Q: What does r2SCAN+rVV10 give for the band of the Hf-O stretch of OH bonded to Hf (mixed with the bend of OH bonded to Hf; the 3rd highest in wavenumber of 3 such; 2 modes per cell) at the reacting site before the step Hf-O-H* + TiCl4 → Hf-O-TiCl3* + HCl (earlier: HfCl4 binds at O-H and loses Cl as HCl, then H2O replaces the grafted group's Cl with OH, releasing HCl (three times)) on α-cristobalite SiO2(101) surface with 4.9 single silanol groups per nm² (cell area 1.6 nm²) (remark: such values missed their lab check in r2SCAN+rVV10)?
A: The harmonic wavenumber (intensity-weighted mean) is 546 cm-1 and the harmonic wavenumber with D in place of H is 495 cm-1.

Task: estimate the r2SCAN+rVV10 result for the band of the antisymmetric Si-C stretch of CH3 bonded to Si (mixed with the rock of CH3 bonded to Si; the lower in wavenumber of 2 such; 2 modes per cell) at the reacting site after the step N-H* + SiMe3(NMe2) → N-SiMe3* + HNMe2 on a-Si3N4 with NH2 and NH surface densities of 4.3 and 4.3 nm⁻² (cell area 1.2 nm²) (remark: such values missed their lab check in r2SCAN+rVV10; one small patch, and a learned potential made the glass; the product may have lower forms).
Answer: harmonic wavenumber (intensity-weighted mean) 680 cm-1

Task: estimate the RPBE result for a pair made of tantalum incorporated on the tungsten sublattice and nitrogen incorporated on the selenium sublattice in 2H-tungsten diselenide [No. 194] (2H polytype, at the measured lattice, charge 0, Cs symmetry, local vibrational mode: the 3rd highest of 4).
Answer: harmonic wavenumber 544 cm-1

Task: estimate the HSE06 at r2SCAN's lattice result for a pair made of an oxygen interstitial and an oxygen interstitial in ordered Hf0.5Zr0.5O2 [No. 7] (polar orthorhombic phase, Hf and Zr in alternate (001) planes, charge +2, at a 3-fold site of O, C1 symmetry, local vibrational mode: the highest of 3, mainly a stretch of O-O) (remark: its lab check passed, but had no case like this; the structure may be metastable in r2SCAN).
Answer: harmonic wavenumber (96-site cell, one k-point) 1039 cm-1